Compound & Symmetry & Case & Theory & Remark & Result \\
\hline
TiSi2C3 & P63mc & +2% uniaxial strain along [0001] & SOGGA11 & - & energy relative to the unstrained cell 5.348 meV/atom; uniaxial stress, positive in tension 7.696 GPa \\
AgF$_{2}$H & P6$_{3}$/mmc & applied [1$\bar{1}$00]–[0001] shear of +1.5% & MACE-MPA-0 (machine-learned potential) & - & energy relative to the unstrained cell -0.010 meV/atom; shear stress -0.015 GPa \\
wurtzite MgTe & P6$_{3}$mc & biaxial ε$_{∥}$ = +1.5%, (0001) plane & PBEsol+D3(BJ) & - & energy relative to the unstrained cell 2.597 meV/atom; mean in-plane stress, positive in tension 0.862 GPa \\
Ca$_{2}$Hf$_{3}$O$_{8}$ & C2/m & applied [100]–[010] shear of +0.75% & r2SCAN & - & energy relative to the unstrained cell 0.084 meV/atom; shear stress 0.257 GPa \\
RaAlInTe$_{4}$ & I222 & [100] axis strained uniaxially by -2.4% & r2SCAN & - & energy relative to the unstrained cell 3.317 meV/atom; uniaxial stress, positive in tension -1.123 GPa \\
KBe$_{2}$BO$_{3}$F$_{2}$ & R32 & biaxial ε$_{∥}$ = -2.25%, (10$\bar{1}$0) plane & r2SCAN & - & energy relative to the unstrained cell 5.174 meV/atom; mean in-plane stress, positive in tension -3.256 GPa \\
4H-SiC & - & applied [0001]–[1$\bar{1}$00] shear of +4.5% & r2SCAN & - & energy relative to the unstrained cell 11.21 meV/atom; shear stress 7.704 GPa \\
HgZn$_{4}$SeTe$_{4}$ & Cm & biaxial ε$_{∥}$ = +0.75%, (001) plane & Stillinger-Weber (force field) & - & energy relative to the unstrained cell 0.722 meV/atom; mean in-plane stress, positive in tension 0.556 GPa \\
TiMn$_{2}$Ga & Fm$\bar{3}$m & biaxial ε$_{∥}$ = -2.4%, (001) plane & MACE-MPA-0 (machine-learned potential) & - & energy relative to the unstrained cell 8.429 meV/atom; mean in-plane stress, positive in tension -4.043 GPa \\
MgZnSn2As4 & I-4 & -1% biaxial strain in the (100) plane & PBEsol & - & energy relative to the unstrained cell 1.198 meV/atom; mean in-plane stress, positive in tension -0.738 GPa \\
Ga$_{3}$AlPN$_{3}$ & Pm & [100] axis strained uniaxially by -0.8% & PBEsol & - & energy relative to the unstrained cell 0.718 meV/atom; uniaxial stress, positive in tension -2.197 GPa \\
ordered Sn$_{0.5}$Si$_{0.5}$O$_{2}$ & Cmmm & (001)-plane biaxial strain: -4.5%, cell clamped out of plane & r2SCAN & - & energy relative to the unstrained cell 85.25 meV/atom; mean in-plane stress, positive in tension -33.68 GPa \\
Cd4SSeTe2 & P-42m & +4.5% shear strain between [001] and [100] & Stillinger-Weber (force field) & - & energy relative to the unstrained cell 5.770 meV/atom; shear stress 1.371 GPa \\
Mg$_{2}$Zn$_{2}$STe$_{3}$ & Pmm2 & [100] axis strained uniaxially by +1% & r2SCAN & - & energy relative to the unstrained cell 0.483 meV/atom; uniaxial stress, positive in tension 0.538 GPa \\
Ca$_{2}$SnGeSe$_{4}$ & P2/m & biaxial ε$_{∥}$ = -2.25%, (001) plane & PBEsol & - & energy relative to the unstrained cell 6.807 meV/atom; mean in-plane stress, positive in tension -1.976 GPa \\
Ag$_{2}$VPO$_{6}$ & C2/m & biaxial ε$_{∥}$ = -1%, (010) plane & MACE-MPA-0 (machine-learned potential) & - & energy relative to the unstrained cell 0.759 meV/atom; mean in-plane stress, positive in tension -0.918 GPa \\
ordered Ge$_{0.25}$Si$_{0.75}$ & P3m1 & biaxial ε$_{∥}$ = +1.2%, (0001) plane & Tersoff (force field) & - & energy relative to the unstrained cell 3.783 meV/atom; mean in-plane stress, positive in tension 2.408 GPa \\
InAl$_{2}$P$_{3}$ & I$\bar{4}$m2 & (001)-plane biaxial strain: +2%, cell clamped out of plane & r2SCAN & - & energy relative to the unstrained cell 9.864 meV/atom; mean in-plane stress, positive in tension 3.456 GPa \\
ScBiS$_{3}$ & R3c & [1$\bar{1}$00] axis strained uniaxially by -0.8% & PBEsol & - & energy relative to the unstrained cell 0.288 meV/atom; uniaxial stress, positive in tension -0.494 GPa \\
orthorhombic NiGe & Pnma & uniaxial [010] strain of +3%, laterally clamped & r2SCAN+rVV10 & doubtful & energy relative to the unstrained cell 7.394 meV/atom \\
FrInO2 & I-42d & -2% uniaxial strain along [100] & r2SCAN & - & energy relative to the unstrained cell 1.666 meV/atom; uniaxial stress, positive in tension -1.156 GPa \\
argutite (GeO$_{2}$) & - & [001] axis strained uniaxially by -1% & SG4 & - & energy relative to the unstrained cell 1.287 meV/atom; uniaxial stress, positive in tension -4.286 GPa \\
BaSr$_{2}$CaSe$_{4}$ & P2/m & [100] axis strained uniaxially by -3% & PET-OMAD-S+D3(BJ) (machine-learned potential) & - & energy relative to the unstrained cell 4.617 meV/atom; uniaxial stress, positive in tension -1.664 GPa \\
moganite (SiO$_{2}$) & - & biaxial ε$_{∥}$ = -1.5%, (100) plane & r2SCAN & - & energy relative to the unstrained cell 1.129 meV/atom; mean in-plane stress, positive in tension -1.019 GPa \\
ZnN$_{6}$ & P2$_{1}$/c & [010] axis strained uniaxially by +0.75% & r2SCAN+D3(BJ)-ATM & - & energy relative to the unstrained cell 0.043 meV/atom; uniaxial stress, positive in tension 0.140 GPa \\
K$_{3}$RbGe$_{2}$As$_{4}$ & Cm & uniaxial [100] strain of +2%, laterally clamped & MACE-MPA-0+D3(BJ) (machine-learned potential) & - & energy relative to the unstrained cell 1.828 meV/atom; uniaxial stress, positive in tension 0.927 GPa \\
LaRh$_{2}$Zn$_{3}$ & P6/mmm & uniaxial [1$\bar{1}$00] strain of +2%, laterally clamped & PET-MAD-S 1.6 (machine-learned potential) & - & energy relative to the unstrained cell 2.522 meV/atom; uniaxial stress, positive in tension 2.291 GPa \\
Si2CSn & Fmm2 & +2.4% biaxial strain in the (001) plane & MS1 & - & energy relative to the unstrained cell 13.52 meV/atom; mean in-plane stress, positive in tension 4.861 GPa \\
CdCN2 & R-3m & +3% biaxial strain in the (11-20) plane & PBEsol & - & energy relative to the unstrained cell 13.29 meV/atom; mean in-plane stress, positive in tension 5.454 GPa \\
SrTa2S5O & Cm & +2% uniaxial strain along [001] & PBEsol & - & energy relative to the unstrained cell 0.831 meV/atom; uniaxial stress, positive in tension 0.635 GPa \\
o-HfO$_{2}$ & Pca2$_{1}$ & uniaxial [001] strain of -4.5%, laterally clamped & vdW-DF3-opt2 & - & energy relative to the unstrained cell 26.92 meV/atom; uniaxial stress, positive in tension -16.00 GPa \\
rocksalt CdS & Fm$\bar{3}$m & [111] axis strained uniaxially by +1% & MACE-MPA-0 (machine-learned potential) & - & energy relative to the unstrained cell 0.513 meV/atom; uniaxial stress, positive in tension 0.794 GPa \\